DFT results

Task: estimate the DFT-PBEsol result for ScInO3 (Cm).
Answer: electron effective mass 0.33 electron masses

Q: What does DFT-PBE give for LiBiO3 (R-3c)?
A: The electron effective mass is 0.55 electron masses.